Computed values

G0W0@ωB97X-D3(BJ)//ωB97X-D3(BJ) run on gaseous SiF2Cl2, name: dichlorodifluorosilane finished: negative of the energy of occupied level 1 relative to vacuum, counted from the highest, degenerate levels grouped = 12.7 eV, negative of the energy of occupied level 2 relative to vacuum, counted from the highest, degenerate levels grouped = 13.0 eV, negative of the energy of occupied level 3 relative to vacuum, counted from the highest, degenerate levels grouped = 13.5 eV, negative of the energy of occupied level 4 relative to vacuum, counted from the highest, degenerate levels grouped = 13.7 eV, negative of the energy of occupied level 5 relative to vacuum, counted from the highest, degenerate levels grouped = 14.7 eV, negative of the energy of occupied level 6 relative to vacuum, counted from the highest, degenerate levels grouped = 16.1 eV
RPBE on r²SCAN geometries run on vanadium(III) nitride (VN) (P-6m2), iron substitutional on nitrogen (remark: not checked against measurements) finished: solution energy of Fe relative to bulk Fe and N2 = 7.07 eV
HSE06 run on rutile titanium(IV) oxide (P4_2/mnm), rhenium substitutional on titanium, charge 0, spin 3/2, about D2h symmetry, nucleus: Ti with 6 O at 1.93 to 1.99 Å, 3.57 Å from the atom with the most spin, mean of 4 alike (remark: hardly checked against measurements for such a metal; much of the isotropic part may be the PAW potential's error; the orbital term is left out, and may be large) finished: ⁴⁷Ti Fermi contact term a_iso = -0.89 MHz
HSE06 on r²SCAN geometries run on gallium zinc oxide (amorphous, 1 Ga per 2 Zn), Zn atom (bonded to 4 O; 2.95 Å from the defect) at interstitial H (charge -1; as a hydroxyl; nearest metals Zn at 2.4 Å, Zn at 2.4 Å, Zn at 2.7 Å, Zn at 2.9 Å and Ga at 3.3 Å) (remark: such values missed their lab check; a learned potential made the glass; metals trap two of the electrons, and in HSE06 such forms are almost never as stable as charge +1; includes a lasting rearrangement of the glass) finished: ⁶⁷Zn quadrupole coupling C_Q (eQV_zz/h) = 18.8 MHz
r²SCAN run on additional F atom in a-WN, mean over cells, without zero-point energy (remark: not checked against measurements; a cell of the glass isn't fully settled; the settled glass's own saddles weren't calculated, which makes the barrier unsure; a most stable site has a host atom moved to another place, and a lower one may have been missed; for H in metallic glasses such barriers are mostly above the measured ones; a learned potential made the glass) finished: activation energy for diffusion = 2.83 eV
DD-PBE0 run on C substituting for Si at the Σ5 (210)[001] symmetric tilt grain boundary in diamond-cubic Si, charge 0, one solute atom per 0.99 nm² (remark: not checked against measurements) finished: segregation energy at the preferred site with respect to the substitutional position in bulk Si (negative = exothermic) = -0.42 eV
r²SCAN+rVV10 run on α-cristobalite SiO2(101) with 4.9 single silanols per nm², band of the O-H stretch of weakly hydrogen-bonded OH bonded to Hf and Si (one mode per cell) at the reacting site after the step B-O-H* + Hf(NMe2)4 → B-O-Hf(NMe2)3* + HNMe2 (earlier: BCl3 binds at O-H and loses Cl as HCl, then H2O replaces the grafted group's Cl with OH, releasing HCl (twice)), 1.6 nm² cell (remark: such values missed their lab check in r2SCAN+rVV10; the product may have lower forms) finished: ν̃_harm = 3588 cm⁻¹, harmonic vibrational frequency upon H-to-D isotopic substitution = 2612 cm⁻¹
HSE06 run on hafnium zirconate (HfZrO4) (Pc), sulfur substitutional on oxygen, polar orthorhombic phase, Hf and Zr in alternate (001) planes, charge +1, spin 1/2, on the O site with 2 Hf and 1 Zr at a mean 2.11 Å, about C1 symmetry (remark: this charge is never the stable one) finished: N↑ − N↓ summed over all Hf atoms = -0.01 electrons, N↑ − N↓ summed over all O atoms = 0.36 electrons, N↑ − N↓ summed over all S atoms = 0.65 electrons, N↑ − N↓ summed over all Zr atoms = -0.01 electrons
r²SCAN on HSE06 geometries run on 4H-SiC (P63mc), Si on C's site next to interstitial O, 4H polytype, charge -1, spin 1/2, on the hexagonal site of C, about Cs symmetry, nucleus: Si with 1 O at 1.82 Å, 3 C at 1.89 to 1.90 Å and 1 Si at 2.24 Å, 2.24 Å from the atom with the most spin (remark: this charge is never the stable one; the isotropic part lacks core polarization) finished: A_iso(²⁹Si) = -75.0 MHz, ²⁹Si anisotropic hyperfine parameter b (with A∥ = a + 2b) = -21.3 MHz
r²SCAN+rVV10 run on LiF(100) surface, top Li atom (originally bonded to 5 F) carrying 1 tfac (the surface has 1 F fewer; tfac = trifluoroacetylacetonate), 1.18 nm² cell finished: QTAIM charge of the Li atom = 0.92 e, net Bader charge of all ligands = -0.93 e, outward relaxation of the Li atom = 0.08 Å, minimum bond length of the Li atom to the surface = 1.92 Å, residual coordination number of the Li atom to the surface = 4
LAK on r²SCAN geometries run on amorphous 1:3:6 indium-gallium-zinc oxide, H atom (of a hydroxyl; nearest O at 0.967 and 2.14 Å; its O has Zn at 2.01 Å (which has 5 O), Ga at 2.06 Å (6 O)) at interstitial H (charge -1; as a hydroxyl; nearest metals Zn at 2.5 Å, Ga at 2.5 Å, Zn at 2.5 Å, Ga at 2.7 Å and Zn at 3.0 Å) (remark: such values missed their lab check, which had only other elements; a learned potential made the glass; metals trap two of the electrons, and in HSE06 such forms are almost never as stable as charge +1; includes a lasting rearrangement of the glass) finished: C_Q (e²qQ/h) of ²H = 0.296 MHz, asymmetry parameter η of the electric field gradient tensor = 0.06
r²SCAN+rVV10 run on GaN(10-10), with one NH2 on each top Ga and one H on each top N, after replacing 1.0 NH2 per nm² by Br, 0.99 nm² cell finished: ⟨q_Bader⟩, added Br, CN_Ga = 1 = -0.60 e, average Br–Ga distance for added Br with 1 bonded Ga neighbours = 2.379 Å
RPBE run on Ag/Ta(110) (single adatom, 1.5% biaxial compression) (remark: the same calculation in r2SCAN+rVV10 missed its lab check on metal adatoms) finished: adatom adsorption energy, E_ads = E(slab+atom) − E(slab) − E(atom) = -2.613 eV
HSE06 on r²SCAN+rVV10 geometries run on In-doped polar orthorhombic HfO2 (Pca2₁) with In on 6.25% of cation sites and charge-compensating vacancies on 1.56% of O sites, clamped to the polar phase's (111) plane at -2% biaxial strain, in its own lowest orientation, one quasi-random Hf30In2O63 cell (remark: not checked against measurements) finished: film energy relative to the polar orthorhombic phase (Pca2_1) film = -0.2 meV per formula unit
harmonic transition-state theory on optB88-vdW//rev-vdW-DF2 run on step in which adsorbed CHCHCHCHCCH and adsorbed O react to give adsorbed CHCHCCHCCH and adsorbed OH on Ir(100) (remark: the same calculation in rev-vdW-DF2 missed its lab check on barriers) finished: base-10 logarithm of the per-site forward rate constant in s⁻¹ at 200 °C and unit coverages = -0.3, base-10 logarithm of the per-site forward rate constant in s⁻¹ at 300 °C and unit coverages = 2.0, base-10 logarithm of the per-site forward rate constant in s⁻¹ at 400 °C and unit coverages = 3.6, lg(k_rev/s⁻¹) at 300 °C, site-normalised, unit coverages = 1.0
PBE0-D3(BJ)/SMD//B3LYP-D4 run on cleavage of the Si–N bond in the silicon nitride model cluster SiH(OH)2-NHSiH3 by aqueous HF2⁻ in the presence of NH4⁺, 3 further explicit waters, etchant at 1 mol/L, its parts already together, associative path (remark: this method missed its lab check; the change with temperature is unreliable; ωB97M-V's Si-N barriers are far below those from measured etch rates) finished: log10(k_Eyring/s⁻¹) per bond at 80 °C with 1 mol/L pre-associated etchant = 4.6
ωB97M-V/SMD//B3LYP-D4 run on the aqueous cleavage of the Si-O bond of Si(OSiH3)(OH)F-OSiH3 (a cluster model of SiO2) by HF with HCl, 3 further explicit waters, etchant at 1 mol/L, its parts already together, associative path (remark: this method missed its lab check; in ωB97M-V/SMD it lies below a neighboring minimum, so is no barrier from that side) finished: relative free energy of the second transition structure (H transfer) at 25 °C, with the sum of the isolated reactants set to zero = 37.9 kJ/mol
LAK with a full core hole on r²SCAN geometries run on indium zinc oxide (amorphous, 2 In per 1 Zn), O atom (of a hydroxyl; neighbours In at 2.07 Å (which has 5 O), In at 2.15 Å (6 O); H at 0.989 Å; 0.99 Å from the defect) at interstitial H (charge +1; as a hydroxyl; nearest metals Zn at 2.4 Å, In at 2.6 Å, In at 2.7 Å, In at 2.7 Å and Zn at 3.0 Å), 1 eV broadening, energy scale calibrated to ZnO's measured peak (remark: such values missed their lab check; a learned potential made the glass; includes a lasting rearrangement of the glass) finished: O K-edge XANES onset energy at σ = 0.25 Mb = 533.76 eV, O K-edge XAS centroid (528–548 eV) = 539.21 eV, O K-edge XAS peak position (only peak) = 538.1 eV
r²SCAN with HSE06 band edges run on ζ-diniobium pentoxide, barium substitutional on niobium, in the growth that favours it most, with chemical potentials relative to the elements of -6.75 eV for Ba and -7.36 eV for Nb (remark: not converged with the cell's size; not checked against measurements) finished: formation energy (charge -3, Fermi level at VBM) = 11.86 eV, formation energy for E_F in the middle of the band gap = 5.65 eV
optB88-vdW//rev-vdW-DF2 run on the reaction Rh(cod)(Cp)* → Rh(cod)* + (Cp)* on Rh(211) precovered with 11.2 H per nm², 1.78 nm² cell, cod: 1,5-cyclooctadiene (remark: the same calculation in rev-vdW-DF2 missed its lab check on clean surfaces' barriers; the barrier may be too high, as the path starts above the reactants' lowest state) finished: E_TS − E(gas-phase reactant) = -1.41 eV, ΔE_a,app (covered − clean), with gas-phase reference states = 1.48 eV
ωB97M-V//ωB97X-D3(BJ) run on gas-phase abstraction Al(CH3CH(CH3)O)(CH3)2 + F → Al(CH3CH(CH3)O)(CH2)(CH3) + HF finished: transmission coefficient κ (Eckart tunneling, highest TS, 100 °C) = 1, transmission coefficient κ (Eckart tunneling, highest TS, 200 °C) = 1, transmission coefficient κ (Eckart tunneling, highest TS, 300 °C) = 1, transmission coefficient κ (Eckart tunneling, highest TS, 400 °C) = 1
RPBE on r²SCAN geometries run on an extra Li atom in amorphous Ni50Zr50, relaxed from the largest voids, mean over sites (remark: the same calculation in r2SCAN missed its lab check; a learned potential made the glass; some hops end in hardly any well; single hops understate the barrier to diffusion) finished: lowest single-hop migration barrier = 0.76 eV
r²SCAN-D4/SMD//B3LYP-D4 run on aqueous cleavage of the Ti-N bond of Ti(OOH)(OH)2-NHTi(OH)3 (a cluster model of titanium nitride in peroxide) by H2O2 (keeping its O-O bond), 3 further explicit waters, etchant at 1 mol/L, a path on which the metal first binds the new group (remark: this method missed its lab check; the vibrations don't confirm a saddle; includes the metal's uptake of water; the metal may hold too few waters; forms with a further bridge, which can be much lower, were left out) finished: ΔG_TS4 relative to the sum of the isolated reactants (Ti-N scission, T = 25 °C) = -24.4 kJ/mol
HSE06 ΔSCF on r²SCAN+rVV10 geometries run on fluorinated m-HfO2(-111) at a coverage of 18.3 F atoms nm⁻², C atom (bonded to H and 3 F) of intact adsorbed CHF3, coverage 0.76 per nm² (remark: not checked against measurements; the surface is metastable, as it has a lower form) finished: C 1s CLS (ref. C bonded to H and 3 F in CHF3 gas) = -0.24 eV